Computed values

Crystal; Space group; Functional; E_f [eV/atom]
AlGaMgSSeTe₂; No. 1; PBEsol; -0.70